Li2SrSnSe4 in I-42m by DFT-PBE → energy of formation -1.1 eV per atom
ZrGa2 in Cmmm by DFT-r2SCAN → energy of formation -0.6 eV per atom